Calculated properties

Within hybrid DFT (HSE06), substitutional Pt on the Si site in sinoite (disilicon dinitride oxide) (Δμi = 0 for all elements, relative to the elemental phases) (remark: a hybrid suits this metal reservoir poorly; not checked against measurements) is found to have a formation energy at the VBM for charge state -3 of 20.45 eV and a formation energy at the VBM for charge state -4 of 26.05 eV.

Within harmonic transition-state theory on r²SCAN+rVV10//rev-vdW-DF2, N2H4* → NH2NH* + H* on Ir(111) already carrying 7.8 × 10¹⁴ F adatoms/cm² (lateral cell area: 1.03 nm²) (remark: the same calculation in rev-vdW-DF2 missed its lab check on clean surfaces' barriers; the barrier may be too high, as the path starts above the reactants' lowest state) is found to have a log10 of the forward rate constant in s⁻¹ at 200 °C of -4.2, a log10 of the forward rate constant in s⁻¹ at 300 °C of -1.1, a log10 of the forward rate constant in s⁻¹ at 400 °C of 1.1 and a log10 of the reverse rate coefficient in s⁻¹ per surface site at 300 °C, for unit coverages of the reacting species of 2.9.

A Zn atom (bonded to 5 O at 1.92 to 2.17 Å) in amorphous indium gallium zinc oxide with an atomic ratio of In:Ga:Zn = 3:1:1 (non-defective cell, melt-quench realization 1) was studied in DFT (r2SCAN) (remark: such values missed their lab check; a learned potential made the glass), where its C_Q (e²qQ/h) of ⁶⁷Zn equals 27.4 MHz and its EFG asymmetry parameter η equals 0.82.

Pca2_1 Hf0.5Zr0.5O2:(Al,Sc) with 3.12% Al and 3.12% Sc on the cation sublattice and 1.56% charge-compensating V_O on the O sublattice (fully relaxed (zero stress), one Hf15Zr15AlScO63 SQS realization, single ferroelectric domain, Voigt axes 1 ∥ long lattice vector and 3 ∥ P counted from fluorite) was studied in DFT (LDA) (remark: not checked against measurements), where its piezoelectric coefficient d33 equals -2.7 pm/V, its piezoelectric coefficient d31 equals -1.5 pm/V, its piezoelectric coefficient d32 equals -2.4 pm/V, its piezoelectric coefficient d15 equals -1.5 pm/V, its piezoelectric coefficient d24 equals 9.6 pm/V and its effective piezoelectric coefficient d33,f of a clamped film along c equals -4.01 pm/V.

Within HSE06 + Boltzmann transport with a constant mean free path, tetragonal CaZn2Al2 [I4/mmm] (crystal structure from r2SCAN) (remark: the same calculation in r2SCAN missed its lab check) is found to have an effective carrier density derived from the magnitude of the averaged Hall coefficient at 295 K of 3.95 ×10²² cm⁻³ and a Hall mobility per nm of mean free path at 295 K of 1.36 cm² V⁻¹ s⁻¹.

Within CCSD(T)//ωB97X-D3(BJ), the appearance of I⁺ from gaseous CClI2 under electron impact (co-products: CClI + 2 e⁻) (remark: not checked against measurements) is found to have a 0 K thermochemical threshold energy of 11.95 eV.

cyclo[C(CCH2)CHCH(O)CHCH] adsorbed on Ru(10-11) was studied in RPBE//rev-vdW-DF2 (remark: the same calculation in rev-vdW-DF2 missed its lab check), where its reaction energy to form it from the gases CH4, H2O and H2 equals 8.81 eV.

H atom transfer from adsorbed CH3CH2CH2CH3 to the Si-terminated (112) surface of tetragonal WSi2, leaving CH3CH2CH2CH2* was studied in optB88-vdW//rev-vdW-DF2 (remark: not checked against measurements), where its ΔE_rxn (species adsorbed separately) equals -0.86 eV.

Within ωB97M-V/SMD//B3LYP-D4, TS1 for Si-Ge cleavage of Si(SiH3)2(OH)-GeH3 (SiGe cluster model) by aqueous F⁻ (3 further explicit waters, etchant at 1 mol/L, associative path; at this point: Si-F forms) is found to have a Wiberg bond index of the Si–Ge bond to the leaving group of 0.88, an IAO atomic charge at the Si centre of 0.66 e, a leaving-germanium IAO charge of 0.11 e and a bond order (Wiberg) of the nascent Si–F bond of 0.16.

Within RPBE on r²SCAN+rVV10 geometries, one Fe atom on defect-free freestanding single-layer 1T-PtSe2 (remark: the same calculation in r2SCAN+rVV10 missed its lab check; may not be converged) is found to have a transition-state energy relative to the isolated atom, for passage through the sheet of -1.50 eV.

Within hybrid DFT (HSE06), SiO2/Si(001) interface with a nearby oxygen vacancy (0.0 Å into the Si from interface 1, total charge 0, reaction: Si-Si + HF → Si-F + H-Si) (remark: one path at one site in one model; an end point may not be fully relaxed; the path dips below its end; not checked against measurements) is found to have an energy of the final state with respect to the neutral site plus free HF of 0.01 eV.

Within ωB97M-V/SMD//B3LYP-D4, Sn–O bond cleavage by HF in the tin silicate cluster model Sn(OH)3-OSi(OH)3 in aqueous solution (3 additional explicit H₂O, etchant at 1 mol L⁻¹, path starting with binding of the new group at the metal center) (remark: this method missed its lab check; includes the metal's uptake of water; the metal may hold too few waters; forms with a further bridge, which can be much lower, were left out) is found to have a ΔG of the reactant complex vs. separated reactants (25 °C) of -45.6 kJ mol⁻¹, a first transition-state Gibbs energy referenced to infinitely separated reactants (tin–fluorine bond formation and 2 hydrogen transfers, 25 °C) of -0.1 kJ mol⁻¹, a ΔG of the intermediate vs. separated reactants (bond intact, new ligand other than H2O on the metal, 25 °C) of -40.9 kJ mol⁻¹, a ΔG‡(TS2) with respect to the separated reactants for Sn–O bond scission at 25 °C of -21.5 kJ mol⁻¹ and a Gibbs free energy of the product complex relative to the separated reactants at 25 °C of -51.7 kJ mol⁻¹.